First-principles data

* InGaZnO4 (amorphous, low density, 4.75 g/cm³), O atom (bonded to 2 In and 1 Ga; to 3 In and 1 Ga without the defect; 3.24 Å from the defect) at an O vacancy holding one H (charge -1; as H on metal; the missing O was bonded to 2 In, 1 Ga and 1 Zn; nearest metals Zn at 2.1 Å, Ga at 2.2 Å, In at 2.6 Å, Ga at 3.2 Å and In at 3.2 Å): LAK on r²SCAN geometries (remark: such values missed their lab check; a learned potential made the glass; it may ionize in a larger cell; metals trap two of the electrons, and in HSE06 such forms are almost never as stable as charge +1; includes a lasting rearrangement of the glass) C_Q (e²qQ/h) of ¹⁷O 2.03 MHz
* the gas-phase ion-pair formation e⁻ + WF2(NH2) → WF2⁺ + NH2⁻ + e⁻: PBE0-D3(BJ)//ωB97X-D3(BJ) (remark: not checked against measurements; a ground state's spin is unsure) reaction threshold energy from thermochemistry at 0 K 11.73 eV
* perovskite-structured SrTiO3, (111) film clamped to the lattice of SrIrO3, space group Cc, pseudocubic axes a ≤ b ≤ c: PBEsol on r²SCAN+rVV10 geometries (remark: not checked against measurements) average Born effective charge of O along the a axis -3.14 e, average O Born charge Z* parallel to b -3.16 e, mean cc component of the Born effective charge tensor of O -3.16 e
* GaAs (F-43m, no. 216), C on As's site at the As core of the 90° Shockley partial, Burgers vector 1/6⟨112⟩, line along ⟨110⟩, glide plane (111), core structure: glide set, with the double-period reconstruction, one defect per 16.0 Å of line: r²SCAN shortest bond length of C at the dislocation core in the -1 charge state 1.99 Å, net atomic charge of C at the dislocation core from Löwdin population analysis, charge state -1 -0.78 e, distance of the lowest-energy site from the dislocation core centre, charge state -1 4.3 Å, excess Voronoi volume, in the undecorated dislocation core, of the lowest-energy site for defect charge -1 -6.0 %
* HfCp(NMe2)3 adsorbed on hydroxylated hexagonal La2O3(0001), with 10.0 OH per nm², associative (non-dissociative) adsorption at 0.83 nm⁻²: r²SCAN+rVV10 (remark: one of several forms of this termination; the surface is metastable, as it has a lower form) shortest bond length between an Hf atom of the adsorbate and an O atom of the surface 2.33 Å, shortest H···N hydrogen-bond distance (surface O-H donor) 1.86 Å, largest adsorption-induced change in Hf-N bond length 0.095 Å, largest adsorption-induced change in Hf-C bond length 0.082 Å, largest adsorption-induced change in C-N bond length -0.011 Å
* gas-phase dissociative electron attachment e⁻ + InH2(iPr) → InH2⁻ + iPr: B2GP-PLYP-D3(BJ)//ωB97X-D3(BJ) (remark: not checked against measurements) reaction threshold energy from thermochemistry at 0 K 0.97 eV
* H2* → 2 H* on acac-precovered Rh(111) (2.5 acac/nm²), 1.57 nm² cell, acac: acetylacetonate: harmonic transition-state theory on rev-vdW-DF2 (remark: this method missed its lab check on clean surfaces' barriers) lg(k_fwd/s⁻¹) at 200 °C 13.0, lg(k_fwd/s⁻¹) at 300 °C 13.1, lg(k_fwd/s⁻¹) at 400 °C 13.1, log10 kb (s⁻¹ per site, unit coverages) at 300 °C 10.9, log10 of the reactive sticking probability at 300 °C, assuming no blocking by the layer 0.0
* sublimation In2(C6H9F3NO)2(Me)4(s) → In2(C6H9F3NO)2(Me)4(g) (C6H9F3NO has SMILES CC(C)(C)N=C([O-])C(F)(F)F), ordered P21/c representation of a disordered molecular crystal, 2-formula-unit primitive cell, hypothetically packed as in the analogous Al compound: rev-vdW-DF2 (remark: this method missed its lab check on differences between like compounds; this functional's sublimation energies depend on the pseudopotentials) electronic energy change on sublimation (no vibrational terms) 126.2 kJ/mol, heat of sublimation at 298 K (approximated as static energy − 2RT) 121.3 kJ/mol, negative of the intermolecular contribution to the lattice energy (−U_inter) 133.1 kJ/mol, conformational energy change from the in-crystal to the relaxed gas-phase geometry -6.9 kJ/mol